First-principles data

| Formula | Space group | Case | Theory | Remark | net μ_spin per cell [Bohr magnetons] | Largest on-site spin moment [Bohr magnetons] |
|---|---|---|---|---|---|---|
| CsRbCd2P2 | P-3m1 | Ge substituting for P, 1 in 8 | PBEsol+D3(BJ) | doubtful | 0.467 | 0.047 |